At the GFN1-xTB (tight binding) level, orthorhombic NbW<sub>3</sub>S<sub>8</sub> (space group Pmm2) shows an atomic volume of 16.9 Å3/atom.